Simulation summary

RPBE on r²SCAN+rVV10 geometries run on single Cd atom on freestanding monolayer 1H-MoTe2 with a V_Mo defect (remark: not checked against measurements; assumes that the spin changes freely) finished: permeation barrier across the sheet, referenced to the lowest-energy site = 0.98 eV